Formula, Symmetry, Method, Volume [Å³ per atom]
Nb3TiB4, Pmm2, PET-OMat-S (machine-learned potential), 11.3